According to PBE, Ac$_2$O$_2$Se (Amm2, #38) has a computed least direct gap of 2.40 eV. At the r2SCAN+U+rVV10 level, Ca2CoO2Br2 (Cmce) shows a computed least direct gap of 2.96 eV.